Simulation summary

gas-phase reaction cyclo[C(CH3)(SiCl3)CHCHCHCH] → cyclo[C(CH2)CHCHCHCH] + SiHCl3 by rev-vdW-DF2//PBE0-D3(BJ) (remark: not checked against measurements) -> reaction enthalpy at 298 K 120.2 kJ/mol
splitting of GeH2(SiH3)-SiH3 (model cluster for SiGe) at its Ge–Si bond by the HF2⁻ anion together with the NH4⁺ cation in aqueous medium, 3 extra explicit H2O, [preassociated etchant] = 1 M, direct route, no adduct by r2SCAN-D4/SMD//B3LYP-D4 (remark: this method missed its lab check) -> Gibbs energy of the reactant complex relative to the separated reactants (25 °C) 25.9 kJ/mol, Gibbs energy of the transition state relative to the separated reactants (Ge-F forms, Ge-Si breaks and H transfer, 25 °C) 163.1 kJ/mol, Gibbs energy of the product complex relative to the separated reactants (25 °C) 33.7 kJ/mol
clean NiAl(110), C atom (bonded to 3 H and C; one of 2 alike) of intact adsorbed HNEt2, 1.08 nm⁻² coverage by PBEsol ΔSCF on r2SCAN+rVV10 geometries (remark: not checked against measurements; the hole is probably overscreened in this small cell) -> core-level C 1s binding-energy shift (relative to C bonded to 3 H and C in gaseous HNEt2, after adding the adsorbate-free surface's work function) -0.59 eV
YAl3N4 (space group Cm, No. 8), Cu-for-Y substitution (Cu_Y), ordered alloy by DFT (r2SCAN) -> Bader charge of the Cu atom (defect charge +4) 0.62 e, Bader charge of the Cu atom (defect charge 0) 0.95 e, Bader charge of the Cu atom (defect charge -1) 0.83 e, Bader charge of the Cu atom (defect charge -2) 0.52 e
ferroelectric orthorhombic hafnium oxide, Y-for-Hf substitution (Y_Hf), total magnetization (μB): 1 for q = 0, 0 for q = -1 by HISS (remark: the same atoms are lower as another defect; the carrier changes its orbital on the way; from an extrapolated curve; such barriers missed their lab check, and real ones can be far lower) -> classical capture barrier from the configuration-coordinate curves (hole capture at charge -1) 0.01 eV
clean molybdenum (110) surface, reaction HfCl4 → HfCl3* + Cl*, simulation cell cross-section 1.12 nm² by RPBE//r2SCAN+rVV10 (remark: not checked against measurements; the product is barely a minimum) -> reaction energy (from the separated reactants to the adsorbed products) -0.92 eV
bare wurtzite ZnO(10-10), ordered monolayer of the phosphonic acid C7H9O3P (R-PO(OH)2 → RPO3H* + H*, R = benzyl, H* on a surface anion), coverage 2.39 molecules nm⁻², 2 per surface cell by optB88-vdW on rev-vdW-DF2 geometries (remark: not checked against measurements; protons moved, so the layer isn't quite the equation's product) -> reaction energy per molecule (from the uncoated surface and the gas, negative if favourable) -4.18 eV
a-SiO2 surface at a coverage of 4.1 F nm⁻², etch step (*O)2SiF2 + COF2(g) → (*O)SiF3 + *OCOF (COF2 breaking the Si-O back bond), central Si with r(Si–F) = 1.56, 1.58 Å and r(Si–O) = 1.60, 1.61 Å before reaction, scissile bond 1.61 Å, A_cell = 1.45 nm² by transition-state theory on HSE06-D3(BJ)//r2SCAN+rVV10 with a ωB97M-V cluster correction (remark: r2SCAN+rVV10 missed its lab check on barriers; one patch of a glass that a learned potential made; one site of one small amorphous model; the surface is metastable, as it has a lower form) -> log10 of the rate of crossing the barrier in s⁻¹ (from the gas at 1 Torr, per free site, 25 °C) -27.3, log10 of the rate of crossing the barrier in s⁻¹ (from the gas at 1 Torr, per free site, 250 °C) -15.3, log10 of the rate of crossing the barrier in s⁻¹ (from the gas at 1 Torr, per free site, 600 °C) -8.7, log10 of the rate constant of crossing the barrier in s⁻¹ (from the adsorbed state, 25 °C) -21.2, log10 of the rate constant of crossing the barrier in s⁻¹ (from the adsorbed state, 250 °C) -7.5, log10 of the rate constant of crossing the barrier in s⁻¹ (from the adsorbed state, 600 °C) -0.2
monoclinic zirconia (space group P2_1/c, No. 14), interstitial H atom (H_i), μ_tot(q = 0) = 1 μB, μ_tot(q = -1) = 0 μB, q = 0 in a metastable atomic configuration by DD-r2SCAN + one-dimensional multiphonon theory with HSE06 coupling (remark: one charge is never the lowest (negative U); the host also self-traps holes; other routes probably dominate; near or past the s-wave limit, so it only shows fast capture; depends on where the coupling is taken; such values missed their lab check badly, and real capture can be far faster) -> direct multiphonon capture cross-section at 300 K (hole capture at charge -1) 2e-17 cm²
Cu (space group Fm-3m), (243) surface, unreconstructed, vicinal to (111) by DFT (PBEsol) (remark: not checked against measurements) -> surface energy 1.8 J/m² [observed: Cu (Fm-3m): mean surface energy = 1.725 J/m² (crystal-vapor)]
the gas-phase dissociation Ru(CO)3(PH3) → Ru(CO)3 + PH3 by PBE0-D3(BJ)//ωB97X-D3(BJ) (remark: not checked against measurements) -> bond dissociation energy at 0 K 1.62 eV
gas-phase reaction MoH2Cp2 + HOSiH2OSiH2OH → MoH(OSiH2OSiH2OH)Cp2 + H2, path: proton relay through the neighboring OH; second reactant: a molecular model of a pair of neighbouring silanols; surface modeled: silica by transition-state theory with Eckart tunneling on ωB97M-V//ωB97X-D3(BJ) (remark: not checked against measurements; the direct proton transfer may be lower) -> log10 of the rate constant in cm³ molecule⁻¹ s⁻¹ (100 °C, high-pressure limit) -38.3, log10 of the rate constant in cm³ molecule⁻¹ s⁻¹ (200 °C, high-pressure limit) -33.7, log10 of the rate constant in cm³ molecule⁻¹ s⁻¹ (300 °C, high-pressure limit) -30.6, log10 of the rate constant in cm³ molecule⁻¹ s⁻¹ (400 °C, high-pressure limit) -28.5
low-density amorphous InGaZnO4 (5.24 g/cm³), O atom (bonded to 1 In, 1 Ga and 1 Zn at 1.85 to 2.08 Å), defect-free, melt-quenched sample 6 by HSE06 on r2SCAN geometries (remark: such values missed their lab check; a learned potential made the glass) -> quadrupole coupling C_Q of ¹⁷O 5.26 MHz
(21-30) 180° domain wall in wurtzite SiC, IDB* with kinks 2.5 u.c. apart, migration step = shift of the existing kinks, +2% biaxial strain ⊥ c by HSE06 on r2SCAN+rVV10 geometries (remark: not checked against measurements) -> wall energy 490.5 mJ/m², barrier for the whole wall to move one step 360.0 mJ/m²
α-gallium nitride, complex of a Mg-for-Ga substitution and a N vacancy (Mg_Ga–V_N), charge +1, spin 1/2, about Cs symmetry, nucleus: Ga with 3 N at 1.89 to 1.90 Å, with the most spin, mean of 2 alike by PBEsol on HSE06 geometries (remark: this charge is never the stable one; the isotropic part lacks core polarization) -> isotropic ⁶⁹Ga hyperfine coupling a 122 MHz, axial ⁶⁹Ga hyperfine coupling b (A∥ = a + 2b) 30.4 MHz
an isolated pair of neutral P and Pb atoms, lowest electronic state found by scalar-relativistic r2SCAN -> highest occupied orbital energy (1.3 Å apart) -4.34 eV, highest occupied orbital energy (1.4 Å apart) -4.67 eV, highest occupied orbital energy (1.5 Å apart) -5.02 eV, highest occupied orbital energy (1.6 Å apart) -5.37 eV, highest occupied orbital energy (1.8 Å apart) -5.98 eV, highest occupied orbital energy (2 Å apart) -6.01 eV
amorphous Ga-Zn oxide (Ga:Zn = 1:5), Zn atom (bonded to 4 O; 3.47 Å from the defect) at an O vacancy (charge +2; the missing O was bonded to 1 Ga and 3 Zn; nearest metals Zn at 2.1 Å, Zn at 2.2 Å, Zn at 2.3 Å, Ga at 2.4 Å and Zn at 3.5 Å) by HSE06 on r2SCAN geometries (remark: such values missed their lab check; a learned potential made the glass; includes a lasting rearrangement of the glass) -> quadrupole coupling C_Q of ⁶⁷Zn 22.3 MHz
Tc–Pt pair (neutral atoms, isolated), classical trajectories on the repulsive branch of the lowest potential curve found, at the stated c.m. energy by scalar-relativistic MP2 (remark: not checked against measurements; less sure, as one determinant describes the pair poorly; far from CCSD(T), as second order isn't enough) -> momentum-transfer cross section (at 100 eV) 4.94 Å²
W–Pt pair (neutral atoms, isolated), classical trajectories on the repulsive branch of the lowest potential curve found, at the stated c.m. energy by scalar-relativistic PBE0 (remark: not checked against measurements) -> momentum-transfer cross section (at 100 eV) 5.25 Å², momentum-transfer cross section (at 300 eV) 3.60 Å², momentum-transfer cross section (at 1000 eV) 2.19 Å², momentum-transfer cross section (at 3000 eV) 1.30 Å²
reaction TiF* + H* → Ti* + HF* on Si/Ti-terminated C54-TiSi2(131) (axes a < b < c) by harmonic transition-state theory on r2SCAN+rVV10//rev-vdW-DF2 (remark: the same calculation in rev-vdW-DF2 missed its lab check on barriers; only an estimate, as no saddle converged) -> log10 of the forward rate constant in s⁻¹ (200 °C, per site at unit coverages) -8.9, log10 of the forward rate constant in s⁻¹ (300 °C, per site at unit coverages) -4.9, log10 of the forward rate constant in s⁻¹ (400 °C, per site at unit coverages) -2.1, log10 of the backward rate constant in s⁻¹ (300 °C, per site at unit coverages) 13.1
clean ruthenium (0001) surface, bis(cyclopentadienyl)ruthenium adsorbed on a full inhibitor layer of butanal (bound by butanal → C4H7O* + ½ H2; 3.8 per nm²), less one molecule per cell,, simulation cell cross-section 1.57 nm² by r2SCAN+rVV10 (remark: not checked against measurements) -> molecular adsorption energy (negative if bound) -0.89 eV
(111)-oriented silicon passivated with one hydrogen atom on each topmost atom, ordered monolayer of the alkene C13H26 (Si-H* + R-CH=CH2 → Si-CH2CH2R*, R = undecyl), coverage 5.21 molecules nm⁻², 2 per surface cell by rev-vdW-DF2 (remark: this kind of calculation missed its lab check) -> monolayer thickness (from the uncoated surface's top atom to the molecules', not counting H) 14.2 Å
clean TiN(100), reaction MoO2Cl2 → MoO2Cl* + Cl* at a full inhibitor layer of hexamethyldisilazane (bound by SiMe3(NHSiMe3) → Si2C6H18N* + ½ H2; 1.7 per nm²), less one molecule per cell,, lateral cell area 1.78 nm², under 10 Pa of gas by transition-state theory on r2SCAN+rVV10 (remark: not checked against measurements; its electronic state is in doubt; the product can fall back, so it assumes a further step that takes 1 s; with estimated vibrations) -> log10 of the net rate per site in s⁻¹, ignoring competing reactions (250 °C) -3.9, log10 of the net rate per site in s⁻¹, ignoring competing reactions (400 °C) -2.8, log10 of the net rate per site in s⁻¹, ignoring competing reactions (550 °C) -2.1
reaction H2O* + O* → 2 OH* on Si-terminated hexagonal MoSi2(10-11) by RPBE//rev-vdW-DF2 -> activation barrier from the separately adsorbed reactants 0.30 eV